Computed values

DFT-PBEsol gives the (110) surface plane of cubic AlPdZn (F-43m) (thickness t = 8.3 Å) a calculated energy gap of 0.0 eV.